{"compound": "surface reaction AlH(CH3)Cl* → AlH(CH3)* + Cl* over θ-CuAl2(101) (Al/Cu termination)", "method": "optB88-vdW//rev-vdW-DF2", "remark": "this method puts whole depositions too far uphill", "ΔE of reaction with adsorbates at infinite separation [eV]": 0.08}
{"compound": "a-SiO2 with OH:Si = 1:6 (Si36O75H6 cell)", "system": "reaction Si-O + HBr → Si-Br + H-O of one molecule with one Si-O bond, at one 1.59 Å bond picked as typical, with the attacked Si bonded to 4 O, and the leaving O to 2 Si at an angle of 172° to the bond", "method": "r²SCAN+rVV10", "remark": "this method missed its lab check on reaction energies; the glass is a bond-switching model; the attacked bond doesn't fully break", "net reaction energy E_rxn (reference: molecule in vacuum and empty glass matrix, negative values favorable) [eV]": 1.27}
{"compound": "reaction H2* → 2 H* on Ru(0001) precovered with 2.5 MeCp per nm²", "system": "1.59 nm² cell", "method": "optB88-vdW//rev-vdW-DF2", "remark": "not checked against measurements; an adsorbed state may be short-lived", "ΔE of reaction with adsorbates at infinite separation [eV]": -0.80}
{"compound": "hydrogenated amorphous silicon carbonitride (SiCN:H) with 21% H (modelled as Si46N32C26H28)", "system": "reaction Si-C + H2 → Si-H + H-C of one molecule with one Si-C bond, at one 1.91 Å bond picked as typical, with the attacked Si bonded to 2 N and 2 C, and the leaving C to 1 H and 3 Si at angles of 97°, 112° and 127° to the bond", "method": "PBE0-D3(BJ) on r²SCAN+rVV10 geometries", "remark": "the same calculation in r2SCAN+rVV10 missed its lab check on reaction energies; the glass is a bond-switching model; this glass's gap and easiest reactions may be those of defects", "net reaction energy E_rxn (reference: molecule in vacuum and empty glass matrix, negative values favorable) [eV]": 1.48}
{"compound": "reaction Ru(chd)(CO)3* → Ru(chd)(CO)2* + CO* on Al/Ru-terminated RuAl(110)", "system": "chd: 1,3-cyclohexadiene", "method": "rev-vdW-DF2", "remark": "this method puts whole depositions too far uphill", "ΔE of reaction with adsorbates at infinite separation [eV]": -0.68}
{"compound": "the reaction Al(CH3)2BrCl* → Al(CH3)2Br* + Cl* on Al-terminated D023-ZrAl3(110)", "method": "optB88-vdW//rev-vdW-DF2", "remark": "this method puts whole depositions too far uphill", "ΔE of reaction with adsorbates at infinite separation [eV]": -0.28}
{"compound": "otherwise H-terminated Si(110)", "system": "reaction SnH3* + H* → SnH2* + H2(g) (elimination from an adsorbed fragment; the group's H leaves with the other site's H) at two bonded surface atoms (Si-SnH3 and Si-H), 1.25 nm² cell", "method": "rev-vdW-DF2//r²SCAN+rVV10", "remark": "not checked against measurements; the path's product lies well above the lowest", "reaction energy ΔE with the products at infinite separation [eV]": 1.70, "reaction energy with the products still adsorbed [eV]": 1.60, "desorption energy E_des of the gaseous product [eV]": 0.10}
{"compound": "In2O3 glass", "system": "reaction In-O + HBr → In-Br + H-O of one molecule with one In-O bond, at one 2.06 Å bond picked for a low transition state, with the attacked In bonded to 5 O, and the leaving O to 3 In at angles of 119° and 122° to the bond", "method": "PBE0-D3(BJ) on r²SCAN+rVV10 geometries", "remark": "the same calculation in r2SCAN+rVV10 missed its lab check on reaction energies; a learned potential made the glass; other bonds change too; the search is unsure in glasses with a metal; the molecule falls apart with no barrier; the attacked bond doesn't fully break; includes a lasting rearrangement of the glass", "net reaction energy E_rxn (reference: molecule in vacuum and empty glass matrix, negative values favorable) [eV]": 0.05}
{"compound": "amorphous Zr2Al2O7", "system": "reaction Zr-O + NH3 → Zr-NH2 + H-O of one molecule with one Zr-O bond, at one 2.17 Å bond picked as typical, with the attacked Zr bonded to 7 O, and the leaving O to 1 Al and 2 Zr at angles of 97° and 107° to the bond", "method": "r²SCAN on r²SCAN+rVV10 geometries", "remark": "the same calculation in r2SCAN+rVV10 missed its lab check on reaction energies; a learned potential made the glass; other bonds change too; the search is unsure in glasses with a metal; the attacked bond doesn't fully break", "net reaction energy E_rxn (reference: molecule in vacuum and empty glass matrix, negative values favorable) [eV]": 2.86}
{"compound": "the reaction acac* + CH3OH* → Hacac* + CH3O* on Rh(100)", "system": "Hacac: acetylacetone (enol), acac: acetylacetonate", "method": "r²SCAN+rVV10//rev-vdW-DF2", "remark": "not checked against measurements", "ΔE of reaction with adsorbates at infinite separation [eV]": -0.46}
{"compound": "formation of NH2NH* and H* from N2H4* on the Ir(111) slab with Cp preadsorbed at a surface density of 1.9 nm⁻²", "system": "1.61 nm² cell", "method": "optB88-vdW//rev-vdW-DF2", "remark": "not checked against measurements; the layer has a lower arrangement that the search missed", "ΔE of reaction with adsorbates at infinite separation [eV]": -0.14}
{"compound": "reaction Co(tmeda)(C2H4)* → Co(C2H4)* + tmeda* on Co(0001)", "system": "tmeda: tetramethylethylenediamine", "method": "r²SCAN+rVV10//rev-vdW-DF2", "remark": "this method puts whole depositions too far uphill; its magnetic state may differ from rev-vdW-DF2's", "ΔE of reaction with adsorbates at infinite separation [eV]": 0.18}
{"compound": "acac loss from adsorbed SiIOC(CH3)(CHC(CH3)(O)), giving acac* + SiI*, on Co/Si-terminated CoSi2(110)", "system": "acac: acetylacetonate", "method": "optB88-vdW//rev-vdW-DF2", "remark": "not checked against measurements", "ΔE of reaction with adsorbates at infinite separation [eV]": -0.15}
{"compound": "hydroxylated monoclinic ZrO2(001) surface bearing 7.5 bridging OH per nm²", "system": "reaction O-H* + O-Ta(NMe2)4* → (O)2Ta(NMe2)3* + HNMe2 (later ligand exchange; following O-H* + Ta(NMe2)5 → O-Ta(NMe2)4* + HNMe2; the grafted Ta is bonded to two O of the surface), 1.07 nm² cell", "method": "HSE06-D3(BJ)//r²SCAN+rVV10", "remark": "not checked against measurements; other bonds change too", "reaction energy ΔE with the products at infinite separation [eV]": 0.12, "desorption energy E_des of the gaseous product [eV]": 0.57}
{"compound": "otherwise bare Ge(001)-(2×1)", "system": "reaction SiHCl2* → SiHCl* + Cl* (decomposition of an adsorbed fragment; the group's Cl moves to a surface Ge atom that is bonded to its site, and its Si atom bonds to a surface Ge atom that is bonded to its site) at neighbouring atoms of two dimers in one row (Ge-SiHCl2 and Ge-H), 2.56 nm² cell", "method": "RPBE//r²SCAN+rVV10", "remark": "not checked against measurements; a state with two lone dangling bonds may have a lower, spin-polarized form; the reference surface relaxed to a lower form", "ΔE_rxn [eV]": 0.66}
{"compound": "amorphous InGaZnO4 surface with 6.9 OH nm⁻²", "system": "etch step *Zn + *OH + HF(g) + NH3(g) → *Zn-F + H2O(g) + NH3(g) (HF turning OH into H2O, with NH3 as the proton's relay, with its F going to Zn), 1.16 nm² cell", "method": "r²SCAN+rVV10", "remark": "not checked against measurements; one patch of a glass that a learned potential made; the product is barely a minimum; the surface is metastable, as it has a lower form", "reaction energy to the adsorbed products, referenced to the separated reactants, excluding desorption [eV]": -1.82}
{"compound": "CH2N(ads) → HCN(ads) + H(ads) on Al/Cu-terminated η2-CuAl(001) in the b < c < a axis setting", "method": "RPBE//rev-vdW-DF2", "remark": "not checked against measurements", "ΔE of reaction with adsorbates at infinite separation [eV]": 0.66}
{"compound": "SiH4* → SiH3* + H* on F-precovered, Si-terminated tetragonal MoSi2(112) (16.9 F/nm²)", "system": "1.24 nm² cell", "method": "r²SCAN+rVV10//rev-vdW-DF2", "remark": "not checked against measurements; the surface itself rearranges; the layer rearranges into a higher form than its reference, and a lower one may exist; the layer has a lower arrangement that the search missed; may include a further rebuilding of the surface", "ΔE of reaction with adsorbates at infinite separation [eV]": 0.42}
{"compound": "H elimination from adsorbed SiH4 to adsorbed SiH3 on Si-terminated PtSi(011) (lattice axes b < a < c) carrying 17.7 Pt/nm²", "system": "1.58 nm² cell", "method": "optB88-vdW//rev-vdW-DF2", "remark": "not checked against measurements; an adsorbed state may be short-lived; it may split as it lands; a bond is so stretched that an adsorbate may be little more than its pieces", "ΔE of reaction with adsorbates at infinite separation [eV]": -1.71}
{"compound": "the reaction AlH(CH3)2* → Al(CH3)2* + H* on Al-terminated Al3Ti(110) precovered with 3.6 CH3CH(CH3)O per nm²", "system": "1.4 nm² cell", "method": "rev-vdW-DF2", "remark": "this method puts whole depositions too far uphill; the layer rearranges into a higher form than its reference, and a lower one may exist; an adsorbed state may be short-lived", "ΔE of reaction with adsorbates at infinite separation [eV]": -0.79}
{"compound": "hydroxylated (111) surface of bixbyite-type Y2O3, bearing 3.1 bridging OH groups per square nanometre", "system": "reaction O-H* + Ti(NMe2)4 → O-Ti(NMe2)3* + HNMe2 (first ligand exchange), 1.94 nm² cell", "method": "rev-vdW-DF2//r²SCAN+rVV10", "remark": "not checked against measurements", "reaction energy from separated reactants to separated products [eV]": -1.47, "reaction energy to the adsorbed product state, referenced to the separated reactants, before desorption [eV]": -2.01, "E_des of the gaseous product [eV]": 0.54}
{"compound": "reaction Sc(cyclo[C(CH2)CHCHCHCH])(MeCp)* → Sc(MeCp)* + cyclo[C(CH2)CHCHCHCH]* on Sc/Si-terminated ScSi(010) (axes c < a < b)", "method": "RPBE//rev-vdW-DF2", "remark": "this method puts whole depositions too far uphill", "ΔE of reaction with adsorbates at infinite separation [eV]": 0.45}
{"compound": "LaAlO3 glass", "system": "reaction La-O + CH3OH → La-OCH3 + H-O of one molecule with one La-O bond, lowest found in a search over such bonds", "method": "r²SCAN+rVV10", "remark": "this method missed its lab check on reaction energies; a learned potential made the glass; the search is unsure in glasses with a metal; the attacked bond doesn't fully break", "net reaction energy E_rxn (reference: molecule in vacuum and empty glass matrix, negative values favorable) [eV]": -1.37}
{"compound": "decomposition of surface-bound cyclo[CH(SiH)CHCHCHCH] to surface cyclopentadienyl and surface SiH on Ti5Si3(0001) terminated by both Si and Ti", "method": "RPBE//rev-vdW-DF2", "remark": "not checked against measurements; the program warned about an electronic state", "ΔE of reaction with adsorbates at infinite separation [eV]": -1.15}
{"compound": "SiOₓ glass (x = 1.5, simulated as Si44O66)", "system": "reaction Si-O + NH3 → Si-NH2 + H-O of one molecule with one Si-O bond, at one 1.64 Å bond picked for a low transition state, with the attacked Si bonded to 3 O and 1 Si, and the leaving O to 2 Si at an angle of 141° to the bond", "method": "r²SCAN+rVV10", "remark": "this method missed its lab check on reaction energies; the glass is a bond-switching model", "net reaction energy E_rxn (reference: molecule in vacuum and empty glass matrix, negative values favorable) [eV]": 0.36}
{"compound": "hydroxyl-terminated α-Al2O3(0001), 15.3 bridging OH per nm²", "system": "reaction O-H* + (O)2HfCl2* → (O)3HfCl* + HCl (later ligand exchange; following O-H* + HfCl4 → O-HfCl3* + HCl and then O-H* + O-HfCl3* → (O)2HfCl2* + HCl; the grafted Hf is bonded to two O and one OH of the surface), 1.37 nm² cell", "method": "HSE06-D3(BJ)//r²SCAN+rVV10", "remark": "not checked against measurements", "ΔE_rxn (separated products, best site found) [eV]": 1.55}
{"compound": "bond scission of adsorbed Al(CH3)Cl that gives AlCl* and CH3* on the Al-terminated (100) surface of NiAl", "method": "RPBE//rev-vdW-DF2", "remark": "this method puts whole depositions too far uphill", "ΔE of reaction with adsorbates at infinite separation [eV]": -0.60}
{"compound": "Zn2SiO4 glass", "system": "reaction Si-O + H2 → Si-H + H-O of one molecule with one Si-O bond, at one 1.6 Å bond picked for a low transition state, with the attacked Si bonded to 4 O, and the leaving O to 1 Si and 1 Zn at an angle of 109° to the bond", "method": "rev-vdW-DF2 on r²SCAN+rVV10 geometries", "remark": "the same calculation in r2SCAN+rVV10 missed its lab check on reaction energies; a learned potential made the glass; other bonds change too; the search is unsure in glasses with a metal; reducing the cations instead may be far more favourable", "net reaction energy E_rxn (reference: molecule in vacuum and empty glass matrix, negative values favorable) [eV]": 0.56}
{"compound": "the reaction Si3H8* + I* → SiH3SiH2SiH2* + HI* on Si-terminated TaSi2(10-12) precovered with 6.5 I per nm²", "system": "1.53 nm² cell", "method": "optB88-vdW//rev-vdW-DF2", "remark": "not checked against measurements; the surface itself rearranges; an adsorbed state may be short-lived; it may split as it lands; the search may have missed a lower arrangement of the layer", "ΔE of reaction with adsorbates at infinite separation [eV]": 0.92}
{"compound": "Al3O3N glass", "system": "reaction Al-O + H2 → Al-H + H-O of one molecule with one Al-O bond, at one 1.78 Å bond picked for a low product, with the attacked Al bonded to 4 O and 1 N, and the leaving O to 3 Al at angles of 131° and 134° to the bond", "method": "r²SCAN+rVV10", "remark": "this method missed its lab check on reaction energies; a learned potential made the glass; other bonds change too; the search is unsure in glasses with a metal; the attacked bond doesn't fully break", "net reaction energy E_rxn (reference: molecule in vacuum and empty glass matrix, negative values favorable) [eV]": 0.27}
{"compound": "organosilicate glass (SiCOH) with one methyl group to three Si (modelled as Si30C10O55H30)", "system": "reaction Si-CH3 + HBr → Si-Br + CH4 of one molecule with one Si-CH3 bond, at one 1.83 Å bond picked as typical, with the attacked Si bonded to 3 O and 1 C, and the leaving C to 3 H and 1 Si at angles of 109°, 111° and 112° to the bond", "method": "r²SCAN on r²SCAN+rVV10 geometries", "remark": "the same calculation in r2SCAN+rVV10 missed its lab check on reaction energies; the glass is a bond-switching model", "energy of reaction (referenced to the free gas and pristine glass, with the byproduct desorbed to the gas phase, negative when favorable) [eV]": -0.88}
{"compound": "amorphous Si2N2O surface with 1.7 NH2/nm², 3.4 OH/nm² and 3.4 NH/nm²", "system": "etch step (*N)(*O)2SiF + HF(g) → (*O)2SiF2 + *NH (HF breaking the Si-N back bond), at the Si that starts bonded to F at 1.59, O at 1.62, O at 1.62 and N at 1.70 Å, whose 1.70 Å bond breaks, 1.18 nm² cell", "method": "RPBE//r²SCAN+rVV10", "remark": "not checked against measurements; its edge-sharing tetrahedra may be unusually reactive; one patch of a glass that a learned potential made; one site of one small amorphous model; the surface is metastable, as it has a lower form", "ΔE_rxn from isolated reactants to product [eV]": 0.32}